Mg<sub>2</sub>Hf<sub>2</sub>Pt<sub>3</sub> (space group R3m), Pb substituting for Mg (PbMg) (13-fold site), 1 out of 8
functional: DFT (LDA)
remark: doubtful: it includes the strain energy of another functional's geometry
substitution energy: 1.72 eV

Pt<sub>3</sub>Au (space group Pmmm), (1 1 0) surface plane, 9.1 Å thick
functional: hybrid DFT (HSE06)
work function: 5.68 eV

La<sub>5</sub>PdCu<sub>2</sub> (space group Fmmm), neutral antisite La on the Cu sublattice (LaCu), vs. pure elements, 32 atoms/cell
functional: DFT (r2SCAN)
formation energy: 0.61 eV

Ca3MgPd8 (space group Cm), neutral Mg-on-Pd antisite (site 3 of 4), 36-atom cell, from the pure elements
functional: rev-vdW-DF2
remark: doubtful: it includes the strain energy of another functional's geometry
formation energy: -0.02 eV

Ag<sub>5</sub>In (space group R32)
functional: BLYP
calculated band gap: 0.00 eV

Ti<sub>3</sub>C<sub>2</sub>O (space group C2/m), Mo substituting for Ti (MoTi) (site 1 of 2), 1 out of 18
functional: r²SCAN+SOC
remark: doubtful: it includes the strain energy of another functional's geometry
substitution energy: 2.25 eV

In3GaP4 (space group P-4m2), neutral In vacancy (site 1 of 2), 32-atom cell, from the pure elements
functional: PET-MAD-S 1.6 (machine-learned potential)
formation energy: 4.40 eV

CuBiS2 (space group Fdd2)
functional: MS-PBEl
calculated band gap: 0.46 eV
experimental value: CuBiS2 (Pnma): band gap 1.65 eV

beta-lanthanum disulfide, (1 0 0) surface plane, 12.1 Å thick
functional: hybrid DFT (HSE06)
calculated band gap: 1.29 eV

In<sub>4</sub>GeS<sub>3</sub> (space group I4/mmm)
functional: DFT (r2SCAN)
formation energy: -0.45 eV/atom

TiV<sub>13</sub>Co<sub>2</sub> (space group Cm), far configuration
functional: hybrid DFT (HSE06)
density of states within about 0.4 eV of the Fermi level: 0.848 states/eV per atom

BiInSe<sub>3</sub> (space group Pnma), (1 0 0) surface plane, 9.8 Å thick
functional: GAM
ionization potential: 5.89 eV